According to r2SCAN, Al diffusion along the (11-24)[1-100] symmetric tilt grain boundary in hcp Ru (remark: this method missed its lab check) has a segregation energy referenced to the solute's lowest-energy site in bulk Ru (negative values favor segregation) of -0.51 eV.